[In(NH₃)₃(OH)(H₂O)₂]²⁺ complex in water, octahedral, singlet / B3LYP-D4/C-PCM with 12 explicit outer waters / ⟨r(In–NH₃)⟩ 2.250 angstrom / average indium–hydroxide bond distance 2.126 angstrom / mean bond length ⟨In–O_w⟩ 2.329 angstrom / number of solute–outer water hydrogen bonds with the solute as donor 13 / hydrogen-bond number N_HB (donor: outer waters, acceptor: solute) 4
gas-phase dissociative ionization e⁻ + Hacnac → CH3NHC(CH)CH3⁺ (rearranged) + CH3CO + 2 e⁻, parent molecule: 4-methylamino-3-penten-2-one / CCSD(T)//ωB97X-D3(BJ) / minimum energy thermochemically required for the reaction at 0 K 9.25 eV